Simulation summary

reaction Ru(PhEt)(chd)* → Ru(PhEt)* + chd* on Ru(0001) precovered with 10.1 H per nm², 1.59 nm² cell, PhEt: ethylbenzene, chd: 1,3-cyclohexadiene | rev-vdW-DF2 (remark: this method missed its lab check on clean surfaces' barriers; the search may have missed a lower arrangement of the layer; the clean surface's value is doubtful; only an estimate, as no saddle converged; it binds differently on the clean surface) | transition-state energy relative to that on the clean surface, both referenced to the gas phase: 2.31 eV
dissociation of adsorbed MoO2Br2 into adsorbed MoO2Br and Br on O-covered, Si-terminated tetragonal MoSi2(112) (12.1 O nm⁻²), 1.24 nm² cell | RPBE//rev-vdW-DF2 (remark: the layer has a lower arrangement that the search missed; the surface itself rearranges; the layer rearranges into a higher form than its reference, and a lower one may exist; may include a further rebuilding of the surface; it binds differently on the clean surface) | transition-state energy relative to that on the clean surface, both referenced to the gas phase: 3.78 eV
SiH4(ad) → SiH3(ad) + H(ad) on Co/Si-terminated CoSi(100) precovered with 20.5 × 10¹⁴ Co atoms/cm², 1.17 nm² cell | RPBE//rev-vdW-DF2 (remark: the barrier may be too low, as DFT didn't follow the whole path; the clean surface's value is doubtful) | transition-state energy relative to that on the clean surface, both referenced to the gas phase: -0.60 eV
reaction Al(Me-amd)* → Al* + Me-amd* on Al-terminated θ-CuAl2(001) precovered with 8.2 N per nm², 1.46 nm² cell, Me-amd: N,N'-dimethylacetamidinate | RPBE//rev-vdW-DF2 (remark: the saddle has no imaginary mode on a rigid slab; the surface itself rearranges; the search may have missed a lower arrangement of the layer; may include a further rebuilding of the surface; the barrier may be too low, as DFT didn't follow the whole path; DFT didn't follow the whole path; it binds differently on the clean surface) | transition-state energy relative to that on the clean surface, both referenced to the gas phase: 0.97 eV
reaction O2* → 2 O* on Ir(111) precovered with 1.2 (MeCp) per nm², 1.61 nm² cell | rev-vdW-DF2 (remark: this method missed its lab check on clean surfaces' barriers; the clean surface's cell may differ in width) | transition-state energy relative to that on the clean surface, both referenced to the gas phase: -0.18 eV
the reaction MoCp(CO)2(NO)* → Mo(CO)2(NO)* + (Cp)* on Mo(321) precovered with 1.8 (Cp) per nm², 1.67 nm² cell | optB88-vdW//rev-vdW-DF2 (remark: the same calculation in rev-vdW-DF2 missed its lab check on clean surfaces' barriers; the barrier may be far too high, as the path may not begin at the reactant's lowest pose; the clean surface's value is doubtful) | transition-state energy relative to that on the clean surface, both referenced to the gas phase: 1.02 eV
reaction Ni(CO)4* → Ni(CO)3* + CO* on Al/Ni-terminated NiAl(110) precovered with 4.3 C2H5 per nm², 0.94 nm² cell | optB88-vdW//rev-vdW-DF2 (remark: the same calculation in rev-vdW-DF2 missed its lab check on clean surfaces' barriers; the layer rearranges into a higher form than its reference, and a lower one may exist; it binds differently on the clean surface) | transition-state energy relative to that on the clean surface, both referenced to the gas phase: 0.98 eV
H abstraction from BH3* forming BH2* and H* on Rh(111) functionalized with 1.3 acac per nm², 1.57 nm² cell, acac: acetylacetonate | optB88-vdW//rev-vdW-DF2 (remark: the same calculation in rev-vdW-DF2 missed its lab check on clean surfaces' barriers; the clean surface's cell may differ in width) | transition-state energy relative to that on the clean surface, both referenced to the gas phase: -0.01 eV